Calculated properties

BEEF-vdW run on ordered Sn0.5Ge0.5As2Te4 (space group C2/m, no. 12) finished: formation energy referenced to the R-3m phases of GeAs2Te4 and SnAs2Te4 = 2.903 meV/atom